First-principles data

Task: estimate the hybrid DFT (HSE06) result for the (110) surface of AgInBi (space group F-43m) (12.0 Å film).
Answer: calculated band gap Eg 0.0 eV